Calculated properties

LDA predicts that tetragonal Co2Mo2Si3Ge in No. 99 has a formation energy of -0.26 eV/atom.
r2SCAN gives LuZn2SbO6 in R3 a formation energy of -2.23 eV/atom.